Computed values

Crystal	Symmetry	Case	Functional	Remark	Result
clean (110) facet of Mo	-	reaction [C2H5O]* + Ru(tmm)(CO)3 → [C2H5O]Ru(tmm)(CO)2* + CO (Ru(tmm)(CO)3 = tricarbonyl(trimethylenemethane)ruthenium) at a full inhibitor layer of ethanol (bound by EtOH → C2H5O* + ½ H2; 5.9 per nm²), 1.54 nm² cell, gas at 10 Pa	transition-state theory on optB88-vdW//r2SCAN+rVV10	not checked against measurements; from a constrained structure, not a true saddle; the final products' energy is unknown; with estimated vibrations	log10(net TOF / s⁻¹) at 150 °C, without competing reactions -35.5; log10(net TOF / s⁻¹) at 250 °C, without competing reactions -29.3; log10(net TOF / s⁻¹) at 350 °C, without competing reactions -25.1
carbon (C)	No. 227	interstitial H, charge 0, spin 1/2, about D3d symmetry, nucleus: C with 4 C at 1.52 to 1.54 Å, 3.68 Å from the atom with the most spin, mean of 6 alike	r2SCAN on HSE06 geometries	-	∫(ρ↑ − ρ↓) dV over the atom's Voronoi cell 0.007 electrons
transition state for H diffusion into Al/Ni-terminated NiAl(110)	-	the most weakly bound atom of an adsorbed layer of 10.0 H atoms/nm² (7 per cell), with the others left on the surface, between its most stable site on the surface and that up to 2.15 Å deep	rev-vdW-DF2	-	H local-mode frequency, lower of two normal to the migration path, host frozen 1303 cm-1; frequency ν of the stiffer of the two H vibrations perpendicular to the diffusion path, host held fixed 1430 cm-1
amorphous Al2O3 with 7.2 OH per nm²	-	reaction O-H* + MoO2Br2 → O-MoO2Br* + HBr at a full inhibitor layer of acetic acid (bound by AcOH + OH* → C2H3O2* + H2O; 5.4 per nm²), 1.11 nm² cell, gas at 10 Pa	transition-state theory on HSE06-D3(BJ)//r2SCAN+rVV10	not checked against measurements; one patch of a glass that a learned potential made; the reference layer relaxed to a lower form; the slab has a lower form; with estimated vibrations	Arrhenius activation energy of the surface reaction starting from the adsorbed state at 400 °C 1.84 eV; log10(k/s⁻¹) from the adsorbed state at 400 °C -0.6; log10 of the reaction probability per impingement at T = 400 °C -10.7